Computed values

According to DFT-r2SCAN, Al on C's site in 4H-SiC (P63mc) (on the quasi-cubic site of C, net spin 1 μB at charge +4 and 2 μB at charge +3) (remark: it has rearranged away from the named sites; the spin is unsure; a lower electronic state was found; one charge would lose its carrier to a band; from an extrapolated curve; such values missed their lab check) has a relaxation energy (charge +4, from the geometry of charge +3) of 0.66 eV. According to HISS, the Li–vacancy complex (LiGa–VO) in β-Ga2O3 (C2/m, no. 12) (Ga site: 6-fold O coordination, mean distance 2.00 Å, O site: 3-fold Ga coordination, mean distance 1.87 Å, net moment 1 μB (q = -1) and 0 μB (q = -2), metastable geometry for q = -1) (remark: one charge is never the lowest (negative U); such values missed their lab check) has a relaxation energy (charge -1, from the geometry of charge -2) of 1.45 eV, a Huang Rhys factor (charge -1, from the geometry of charge -2) of 46, an effective phonon energy (charge -1, along the -1/-2 configuration coordinate) of 27 meV, a relaxation energy (charge -2, from the geometry of charge -1) of 1.62 eV, a Huang Rhys factor (charge -2, from the geometry of charge -1) of 43 and an effective phonon energy (charge -2, along the -1/-2 configuration coordinate) of 34 meV.